Simulation summary

NaLiZnTe2 (P3m1), Hg substituting for Na, 1 in 9 | ωB97X (remark: doubtful) | calculated largest spacing between adjacent energy levels near the Fermi level: 4.163 eV | calculated energy gap between occupied and unoccupied states: 4.163 eV | total magnetic moment per cell: 1 Bohr magnetons | largest atomic spin magnetic moment: 0.356 Bohr magnetons
monoclinic Al1 B1 Ga1 N3 (Cc) | DFT-HSE06 | a: 8.831 Å | unit-cell edge length b: 5.112 Å | lattice parameter c: 5.564 Å
Pb3TiSn2O9 (P3m1), In substituting for Pb (site 3 of 3), 1 in 6 | DFT-HSE06 | calculated energy gap between occupied and unoccupied states: 0.000 eV
hexagonal Te1 Zn1 (P6$_4$22) | DFT-HSE06 | calculated largest spacing between adjacent energy levels near the Fermi level: 1.291 eV | calculated energy gap between occupied and unoccupied states: 1.291 eV [experimental value: Te1 Zn1 (cubic, F-43m): band gap = 2.25 eV (300 K)]
tetragonal Ag1 Cu1 Sc4 (P4/mmm) | DFT-PBEsol | lowest optical-branch frequency at the BZ center (negative for an imaginary mode): 74.22 cm-1
anti-NiAs-type NbN, arsenic dopant on a nitrogen site, 1 out of 18 | optB88-vdW (remark: doubtful: it includes the strain energy of another functional's geometry) | energy of substitution: 5.4 eV
chalcopyrite AgAlSe$_2$ (I$\bar{4}$2d), germanium dopant on an aluminum site, 1 out of 10 | DFT-r2SCAN | total magnetic moment per cell: 1 Bohr magnetons | largest atomic spin magnetic moment: 0.153 Bohr magnetons
monoclinic Ge1 O6 V2 (C2/m) | DFT-HSE06 | magnetic moment: 0.2 μB per atom
orthorhombic As1 Ni1 Sb1(110) surface (Pmn2$_1$), t$_{film}$ = 8.9 Å | DFT-r2SCAN | mean nearest-neighbour distance: 2.360 Å | geometric slab thickness excluding atomic radii: 6.931 Å | closest atom–atom distance: 2.265 Å
rhombohedral Cd4 Se1 Te6 Zn3 (R3m), bismuth dopant on a tellurium site (site 3 of 6), 1 out of 18 | DFT-HSE06 | calculated largest spacing between adjacent energy levels near the Fermi level: 0.697 eV | calculated energy gap between occupied and unoccupied states: 0.000 eV
Al2AsBi (I-42d), (110) surface, 10.6 Å film | MS0 (remark: doubtful: it includes the strain energy of another functional's geometry) | surface energy per unit area: 0.7 J/m2
monoclinic Al1 As3 Ga2(100) surface (C2), t$_{film}$ = 12.0 Å | PET-OMAD-S+D3(BJ) (machine-learned potential) | surface energy per unit area: 1.0 J/m2